MGGAC gives the (11-20) face of rhombohedral CaAg2Ga (space group R-3m) (11.3 Å thick layer) a density of states within about 0.2 eV of the Fermi level of 0.565 states/eV per atom.